Computed values

MoCu2 in I4/mmm
functional: DFT (PBEsol)
density of electronic states g(E) within roughly 0.2 eV on either side of the Fermi level: 0.635 states/eV per atom
average electron speed at the Fermi level: 5.332 10⁵ m/s
isotropic shear modulus μ (Hill approximation): 70.42 GPa
Young's modulus (Voigt–Reuss–Hill average): 189.6 GPa
Voigt-Reuss-Hill Poisson ratio ν_VRH: 0.346
longitudinal sound velocity v_l (polycrystalline): 5.538 km/s

rock-salt NbC in Fm-3m, +1.12% shear strain between [110] and [001]
functional: vdW-DF2
remark: doubtful: the differences between the cells may be largely numerical noise or rounding
density of electronic states g(E) within roughly 0.2 eV on either side of the Fermi level: 0.409 states/eV per atom
average electron speed at the Fermi level: 7.354 10⁵ m/s

Sr₃Al₂Cd₄ in C2/m
functional: BEEF-vdW
density of electronic states g(E) within roughly 0.2 eV on either side of the Fermi level: 0.508 states/eV per atom

YNi₃B₂ in P6/mmm
functional: r2SCAN+rVV10
density of electronic states g(E) within roughly 0.2 eV on either side of the Fermi level: 0.573 states/eV per atom

PdAuAg₂Sn₆ in P2, uniaxially strained by -0.8% along [100]
functional: DFT (PBEsol)
density of electronic states g(E) within roughly 0.2 eV on either side of the Fermi level: 0.407 states/eV per atom
strain energy: 0.175 meV/atom
tension-positive uniaxial stress: -0.257 GPa

WRhNi₂ in I4/mmm, biaxial ε_∥ = -1.5%, (100) plane
functional: r2SCAN meta-GGA
remark: doubtful: the average over energy may be far from the value at the Fermi level itself, and can even change the other way
density of electronic states g(E) within roughly 0.2 eV on either side of the Fermi level: 0.663 states/eV per atom

Nb₈Pd in Fmmm
functional: HISS
density of electronic states g(E) within roughly 0.2 eV on either side of the Fermi level: 0.767 states/eV per atom

Ru3Al2Si in Cmmm, +1.5% biaxial strain in the (100) plane
functional: SCAN+rVV10
density of electronic states g(E) within roughly 0.2 eV on either side of the Fermi level: 0.552 states/eV per atom
strain energy: 8.791 meV/atom
mean biaxial stress (tension positive): 7.356 GPa